Calculated properties

Al3InP4 in P-43m, substitutional lithium on the aluminum site (Li_Al), ordered phase of the alloy by DD-RSH-CAM -> distance between Li and its nearest neighbor P in the +4 charge state 2.52 Å, displacement of Li from the lattice site in charge state +4 2.44 Å, distance between Li and its nearest neighbor P in the +2 charge state 2.51 Å, displacement of Li from the lattice site in charge state +2 2.52 Å, distance between Li and its nearest neighbor P in the 0 charge state 2.45 Å, displacement of Li from the lattice site in charge state 0 0.01 Å